Calculated properties

Formula	Case	Functional	Remark	Result
substitutional silicon at the Hf site in the 180° polarization domain wall lying on (010) in Pca2_1 HfO2	with the tetragonal pattern reversed and the polar layers in register, which is locally Pbca, at +1% biaxial strain across the polar axis, charge 0, defect at (0, 0, 0) of the non-polar parent's cell, one defect per 53 Å² of wall, wall moving with oxygen crossing the cation plane	LDA on r²SCAN+rVV10 geometries	not checked against measurements; a lower path may be missing	barrier for the wall to step through the defect (easier direction) 0.741 eV; barrier for the wall to step through the defect (harder direction) 1.230 eV; highest overall climb for the wall to pass the defect (easier direction) 1.288 eV; highest overall climb for the wall to pass the defect (harder direction) 1.288 eV
Mn_Al at the 180° domain wall parallel to (10-10) in hexagonal wurtzite AlN	zigzag IDB*, defect charge -1 e, 1 defect/93 Å² of domain wall, wall constrained to stay flat while moving	LDA on r²SCAN+rVV10 geometries	not checked against measurements; uncorrected for its images' field, which can attract the wall	barrier for the wall to step through the defect (easier direction) 2.861 eV; barrier for the wall to step through the defect (harder direction) 3.083 eV; highest overall climb for the wall to pass the defect (easier direction) 3.109 eV; highest overall climb for the wall to pass the defect (harder direction) 3.118 eV
Ga_Al at the 180° domain wall parallel to (10-10) in hexagonal wurtzite AlN	zigzag IDB*, defect charge 0 e, 1 defect/185 Å² of domain wall, wall constrained to stay flat while moving	LDA on r²SCAN+rVV10 geometries	not checked against measurements	barrier for the wall to step through the defect (easier direction) 5.827 eV; barrier for the wall to step through the defect (harder direction) 5.844 eV; highest overall climb for the wall to pass the defect (easier direction) 5.890 eV; highest overall climb for the wall to pass the defect (harder direction) 5.891 eV; barrier for the same area of wall without the defect 5.791 eV
V substituting for Nb at a (11-20)-oriented 180° domain wall in R3c LiNbO3	Y wall, q = 0, defect at rhombohedral fractional coordinates (0, 0, 0) of the non-polar parent, wall area per defect 82 Å²	r²SCAN on r²SCAN+rVV10 geometries	not checked against measurements	barrier for the wall to step through the defect (easier direction) 0.340 eV; barrier for the wall to step through the defect (harder direction) 0.341 eV; highest overall climb for the wall to pass the defect (easier direction) 0.464 eV; highest overall climb for the wall to pass the defect (harder direction) 0.465 eV; barrier for the same area of wall without the defect 0.214 eV